DFT results

crystal & space group & case & theory & remark & result \\
\hline
monoclinic Ni4ZnAl & C2/m, no. 12 & (100)-oriented surface, 15.3-Å-thick slab & DFT-HSE06 & doubtful: it includes the strain energy of another functional's geometry & surface energy σ 2.03 J/m² \\
trigonal AlBNP & P3m1, no. 156 & (11-20)-oriented surface, 4.7-Å-thick slab & TPSS & - & ionization potential 5.40 eV \\